Computed values

Compound	System	Method	Remark	Result
slab model of the orthorhombic Pca21 Hf$_{0.5}$Zr$_{0.5}$O$_{2}$ (110) surface (free-standing, 8 cation layers)	polar along c, Hf and Zr ordered in alternate layers, after adsorption of 1 H$_{2}$O on each face of the 37 Å² cell	LDA on r²SCAN+rVV10 geometries	not checked against measurements	energy relative to the bulk monoclinic (P21/c) phase and free H2O at 0 K 272.6 meV per cation; energy of the crystal that it was cut from relative to the bulk monoclinic (P21/c) phase 43.9 meV per cation
unsupported (010) nanosheet comprising 6 cationic layers of m-HfO$_{2}$ (P21/c)	H$_{2}$O adsorbed on both faces, 4 per 26 Å² on each	LDA on r²SCAN+rVV10 geometries	not checked against measurements	energy relative to the bulk monoclinic (P21/c) phase and free H2O at 0 K -490.7 meV per cation
isolated slab with 5 metal-atom layers built from bulk P42/nmc ZrO$_{2}$ in the (101) orientation	orientation given for a 3.6 × 3.6 × 5.2 Å bulk cell, each surface carrying 3 adsorbed H$_{2}$O per 45 Å²	r²SCAN+rVV10	not checked against measurements	energy relative to the bulk monoclinic (P21/c) phase and free H2O at 0 K 75.1 meV per cation; energy of the crystal that it was cut from relative to the bulk monoclinic (P21/c) phase 60.9 meV per cation